Calculated properties

monoclinic ordered Sn0.0625Si0.4375Ge0.5 (Cm), -1.2% biaxial strain in the (100) plane / PBE (remark: doubtful) / average electron effective mass: 0.29 mₑ
tetragonal TiZnCu2Se4 (I-42m) / PBEsol / average electron effective mass: 1.11 mₑ
hexagonal Y2MgTe4 (P-6m2), +2% biaxial strain in the (0001) plane, other dimensions held / r2SCAN / average electron effective mass: 1.02 mₑ
rhombohedral Cd2SnPb2S5 (R3m) / LDA / average electron effective mass: 0.20 mₑ
rhombohedral Al3YO6 (R3), +0.8% uniaxial strain along [0001] / GLLB-SC / average electron effective mass: 0.46 mₑ
orthorhombic SnHfSi2O8 (Immm) / PBE / average electron effective mass: 0.33 mₑ
rock salt silver monochloride, +1.5% uniaxial strain along [110] / rSCAN / average electron effective mass: 0.28 mₑ; vs lab value: unstrained AgCl (Fm-3m): electron mass 0.431 m_e (polaron mass, cyclotron resonance)
orthorhombic ordered Sn0.5Ge0.25Si0.25O2 (Pmmm), -0.8% uniaxial strain along [100] / vdW-DF-C09 / average electron effective mass: 0.19 mₑ
cubic perovskite barium zirconium oxide, +2.4% uniaxial strain along [111] / revPBE / average electron effective mass: 0.51 mₑ
rhombohedral ordered Ga0.8Al0.2P (R3m) / vdW-DF-C09 / average electron effective mass: 0.34 mₑ
KLaSiS4 (P21/m), +2.4% biaxial strain in the (001) plane / PBEsol / average electron effective mass: 1.40 mₑ
Cs4GaNbCl12 (R-3m) / PBEsol (remark: doubtful) / average electron effective mass: 3.00 mₑ
hexagonal NbGaC2 (P6_3mc) / r2SCAN / average electron effective mass: 0.33 mₑ
tetragonal ordered CuCl0.2Br0.8 (I4/mmm) / PBEsol+D3 (remark: doubtful) / average electron effective mass: 0.34 mₑ
monoclinic GaLiCs2H4F2 (C2/m) / LDA / average electron effective mass: 0.54 mₑ
trigonal Cd6SeSTe4 (P3), -1.2% uniaxial strain along [1-100] / r2SCAN / average electron effective mass: 0.10 mₑ